Formula & Case & Theory & Remark & Result \\
\hline
BN in the cubic F-43m structure with 3.12% of the B atoms replaced by Sn (2.7×10²¹ cm⁻³) & periodic array of neutral dopants, at the undoped r2SCAN lattice, no spin-orbit coupling & HSE06 on r2SCAN geometries & this method missed its lab check & rigid-band electron optical effective mass of the undoped host at equal carrier density 0.431 m_0; unscreened plasma energy E$_p$ for an equal density of conduction electrons in the frozen band structure of the undoped crystal 2.92 eV \\
GaP (F-43m) with Sn on 6.25% of the Ga sites (1.5×10²¹ cm⁻³) & periodic array of neutral dopants, at the undoped r2SCAN lattice, no spin-orbit coupling & r²SCAN & the same calculation in HSE06 missed its lab check; the sampled k-points may miss some valleys & optical effective mass m*$_{opt}$ of the dopant-free host with as many extra electrons and a uniform neutralizing background 0.401 m_0; unscreened plasma energy E$_p$ of the undoped host with an equal conduction-electron density on a uniform positive background 2.30 eV \\